{"compound": "Ru3PtGa4", "space_group": "R-3m", "method": "rMS-RPBEl", "remark": "doubtful: it includes the strain energy of another functional's geometry", "formation energy [eV atom⁻¹]": -0.5}